{"formula": "trigonal SrSbAsO₆", "sg": "P312", "case": "(112̄0) slab, t_film = 7.7 Å", "xc": "r2SCAN+rVV10", "EA [eV]": 4.58}